According to DFT (PBEsol), gadolinium and niobium co-doped Hf$_{0.5}$Zr$_{0.5}$O$_2$, antipolar orthorhombic phase (Pbca), at 12.5% and 12.5% of cation sites, respectively (stress-free, Hf$_{12}$Zr$_{12}$Gd$_4$Nb$_4$O$_{64}$ SQS supercell, one configuration) (remark: not checked against measurements) has a relative energy with respect to the ferroelectric Pca2_1 phase of -9.0 meV per formula unit.

At the r²SCAN+rVV10 level, antipolar o-ZrO$_2$ (Pbca) with 9.38% Ca cation substitution compensated by 4.69% vacancies on the O sublattice (stress-free, Zr$_{29}$Ca$_3$O$_{61}$ SQS supercell, one configuration) (remark: not checked against measurements; the polar phase is strongly distorted) shows a relative energy with respect to the ferroelectric Pca2_1 phase of -23.1 meV per formula unit.

At the DFT (LDA) level, dual cation-doped m-Hf$_{0.5}$Zr$_{0.5}$O$_2$ (P21/c) with Y on 12.5% and Ti on 6.25% of cation sites and charge-compensating vacancies on 3.12% of O sites (stress-free, Hf$_{13}$Zr$_{13}$Y$_4$Ti$_2$O$_{62}$ SQS supercell, one configuration) (remark: not checked against measurements) shows a relative energy with respect to the ferroelectric Pca2_1 phase of -16.2 meV per formula unit.

According to DFT (r2SCAN), the tetragonal P42/nmc phase of Hf$_{0.5}$Zr$_{0.5}$O$_2$ with Ge on 6.25% of the cation sublattice and charge-uncompensated vacancies on 3.12% of the O sublattice (stress-free, Hf$_{15}$Zr$_{15}$Ge$_2$O$_{62}$ SQS supercell, one configuration) (remark: the same calculation in r2SCAN+rVV10 missed its lab check; the tetragonal cell has distorted in this method) has a relative energy with respect to the ferroelectric Pca2_1 phase of 9.8 meV per formula unit.

According to DFT (PBEsol), the tetragonal P42/nmc phase of Hf$_{0.5}$Zr$_{0.5}$O$_2$ with Si on 6.25% of the cation sublattice and charge-uncompensated vacancies on 3.12% of the O sublattice (stress-free, Hf$_{15}$Zr$_{15}$Si$_2$O$_{62}$ SQS supercell, one configuration) (remark: the same calculation in r2SCAN+rVV10 missed its lab check; the polar phase is strongly distorted; the tetragonal cell is distorted, and is tetragonal only on average) has a relative energy with respect to the ferroelectric Pca2_1 phase of -2.1 meV per formula unit.

At the r²SCAN+rVV10 level, monoclinic (P21/c) HfO2 with Al on 6.25% of the cation sites and Ta on 6.25% of the cation sites (stress-free, one quasi-random Hf28Al2Ta2O64 cell) (remark: not checked against measurements) shows a relative energy with respect to the ferroelectric Pca2_1 phase of -46.5 meV per formula unit.

According to DFT (PBEsol), P42/nmc-phase ZrO$_2$ with 6.25% Mo cation substitution compensated by vacancies on 3.12% of the cation sites (stress-free, Zr$_{29}$Mo$_2$O$_{64}$ SQS supercell, one configuration) (remark: the same calculation in r2SCAN+rVV10 missed its lab check) has a relative energy with respect to the ferroelectric Pca2_1 phase of -0.1 meV per formula unit.

According to DFT (LDA), monoclinic (P21/c) Hf0.5Zr0.5O2 with Ga on 6.25% of the cation sites and F on 3.12% of the anion sites (stress-free, one quasi-random Hf15Zr15Ga2O62F2 cell) (remark: not checked against measurements) has a relative energy with respect to the ferroelectric Pca2_1 phase of -35.0 meV per formula unit.

According to DFT (PBEsol), indium and tantalum co-doped o-Hf$_{0.5}$Zr$_{0.5}$O$_2$ (Pbcn), dopant contents 3.12% In and 3.12% Ta of cation sites (stress-free, Hf$_{15}$Zr$_{15}$InTaO$_{64}$ SQS supercell, one configuration) (remark: not checked against measurements) has a relative energy with respect to the ferroelectric Pca2_1 phase of 72.9 meV per formula unit.

At the r²SCAN+rVV10 level, antipolar o-Hf$_{0.5}$Zr$_{0.5}$O$_2$ (Pbca) with 6.25% Sr cation substitution compensated by 3.12% vacancies on the O sublattice (stress-free, Hf$_{15}$Zr$_{15}$Sr$_2$O$_{62}$ SQS supercell, one configuration) (remark: not checked against measurements) shows a relative energy with respect to the ferroelectric Pca2_1 phase of -22.9 meV per formula unit.

According to DFT (PBEsol), monoclinic (P21/c) ZrO2 with C on 6.25% of the cation sites (stress-free, one quasi-random Zr30C2O64 cell) (remark: not checked against measurements) has a relative energy with respect to the ferroelectric Pca2_1 phase of -53.9 meV per formula unit.

At the DFT (PBEsol) level, a monoclinic (P21/c) ZrO$_2$ supercell with 6.25 Sr atoms per 100 cation sites and 3.12 compensating vacancies per 100 O sites, with the dopants filling consecutive cation planes stacked along [001] of the polar phase (fully relaxed Zr$_{30}$Sr$_2$O$_{62}$ supercell) (remark: not checked against measurements) shows a relative energy with respect to the ferroelectric Pca2_1 phase of -39.0 meV per formula unit.

According to DFT (r2SCAN), La,Gd-codoped t-ZrO$_2$ (P42/nmc) with 6.25% La and 6.25% Gd on the cation sublattice and 3.12% of O sites vacant for charge compensation (stress-free, Zr$_{28}$La$_2$Gd$_2$O$_{62}$ SQS supercell, one configuration) (remark: the same calculation in r2SCAN+rVV10 missed its lab check; the polar phase is strongly distorted) has a relative energy with respect to the ferroelectric Pca2_1 phase of -26.8 meV per formula unit.

At the DFT (PBEsol) level, tetragonal (P42/nmc) HfO2 with Y on 12.5% of the cation sites and compensating vacancies on 3.12% of the O sites, with the dopants filling adjacent cation planes in turn, normal to the polar phase's a axis (fully relaxed Hf$_{28}$Y$_4$O$_{62}$ supercell) (remark: the same calculation in r2SCAN+rVV10 missed its lab check; the tetragonal cell is distorted, and is tetragonal only on average) shows a relative energy with respect to the ferroelectric Pca2_1 phase of -19.3 meV per formula unit.

At the DFT (PBEsol) level, (Ta, N)-codoped Pbcn HfO$_2$ with 3.12% of the cations replaced by Ta and 1.56% of the anions by N (stress-free, Hf$_{31}$TaO$_{63}$N SQS supercell, one configuration) (remark: not checked against measurements) shows a relative energy with respect to the ferroelectric Pca2_1 phase of 59.0 meV per formula unit.

At the DFT (r2SCAN) level, monoclinic (P21/c) Hf0.5Zr0.5O2 with La on 3.12% of the cation sites, Sc on 3.12% of the cation sites and compensating vacancies on 1.56% of the O sites (stress-free, one quasi-random Hf15Zr15LaScO63 cell) (remark: not checked against measurements) shows a relative energy with respect to the ferroelectric Pca2_1 phase of -41.4 meV per formula unit.

At the r²SCAN+rVV10 level, Hf$_{0.5}$Zr$_{0.5}$O$_2$ in the antipolar Pbca structure with a cation-site C doping level of 3.12% (stress-free, Zr$_{16}$Hf$_{15}$CO$_{64}$ SQS supercell, one configuration) (remark: not checked against measurements) shows a relative energy with respect to the ferroelectric Pca2_1 phase of -12.8 meV per formula unit.

At the DFT (PBEsol) level, tetragonal (P42/nmc) Hf0.5Zr0.5O2 with La on 6.25% of the cation sites, Ga on 6.25% of the cation sites and compensating vacancies on 3.12% of the O sites (stress-free, one quasi-random Hf14Zr14La2Ga2O62 cell) (remark: the same calculation in r2SCAN+rVV10 missed its lab check) shows a relative energy with respect to the ferroelectric Pca2_1 phase of -23.5 meV per formula unit.

At the DFT (LDA) level, La,Si-codoped t-ZrO$_2$ (P42/nmc) with 6.25% La and 3.12% Si on the cation sublattice and 1.56% of O sites vacant for charge compensation (stress-free, Zr$_{29}$La$_2$SiO$_{63}$ SQS supercell, one configuration) (remark: the same calculation in r2SCAN+rVV10 missed its lab check) shows a relative energy with respect to the ferroelectric Pca2_1 phase of -56.1 meV per formula unit.

At the r²SCAN+rVV10 level, (Ta, N)-codoped Pbcn Hf$_{0.5}$Zr$_{0.5}$O$_2$ with 3.12% of the cations replaced by Ta and 1.56% of the anions by N (stress-free, Zr$_{16}$Hf$_{15}$TaO$_{63}$N SQS supercell, one configuration) (remark: not checked against measurements) shows a relative energy with respect to the ferroelectric Pca2_1 phase of 83.5 meV per formula unit.

According to r²SCAN+rVV10, Gd,Ti-codoped t-ZrO$_2$ (P42/nmc) with 6.25% Gd and 3.12% Ti on the cation sublattice and 1.56% of O sites vacant for charge compensation (stress-free, Zr$_{29}$Gd$_2$TiO$_{63}$ SQS supercell, one configuration) (remark: this method missed its lab check) has a relative energy with respect to the ferroelectric Pca2_1 phase of -17.3 meV per formula unit.

At the r²SCAN+rVV10 level, tetragonal (P42/nmc) Hf$_{0.5}$Zr$_{0.5}$O$_2$:In with In at a cation-site fraction of 12.5% and compensating V_O at an O-site fraction of 3.12% (stress-free, Hf$_{14}$Zr$_{14}$In$_4$O$_{62}$ SQS supercell, one configuration) (remark: this method missed its lab check) shows a relative energy with respect to the ferroelectric Pca2_1 phase of 9.2 meV per formula unit.

According to DFT (PBEsol), O-deficient, Be-doped monoclinic Hf$_{0.5}$Zr$_{0.5}$O$_2$ (P21/c), 3.12% of cation sites holding Be and 1.56% of O sites empty for charge neutrality (stress-free, Zr$_{16}$Hf$_{15}$BeO$_{63}$ SQS supercell, one configuration) (remark: not checked against measurements) has a relative energy with respect to the ferroelectric Pca2_1 phase of -56.1 meV per formula unit.

At the r²SCAN+rVV10 level, antipolar orthorhombic (Pbca) HfO2 with Si on 12.5% of the cation sites, with the dopants filling adjacent cation planes in turn, normal to the polar phase's a axis (fully relaxed Hf$_{28}$Si$_4$O$_{64}$ supercell) (remark: not checked against measurements) shows a relative energy with respect to the ferroelectric Pca2_1 phase of 47.1 meV per formula unit.